crystal & symmetry & system & functional & result \\
\hline
orthorhombic Al3B2As5 & Imm2 & -3% biaxial strain in the (100) plane & r2SCAN meta-GGA & strain energy 25.32 meV per atom; average in-plane stress (tensile positive) -7.343 GPa \\
tetragonal Mg3Zn2Se5 & I-4m2 & +3% uniaxial strain along [110] & TM & strain energy 2.216 meV per atom; uniaxial stress σ (positive in tension) 1.057 GPa \\
tetragonal GeTi2SiSb2 & P-4m2 & - & r2SCAN meta-GGA & ρ_calc 6.635 g cm⁻³; ⟨d_NN⟩ 2.712 Å; a 3.661 Å; c-axis length 8.215 Å; mean distance between the titanium site and the 9 closest atoms 2.805 Å \\
rhombohedral Ga2AlBP4 & R3m & on the lattice of Ga2AlBAs4 & r²SCAN+SOC & calculated minimum vertical band gap 0.835 eV \\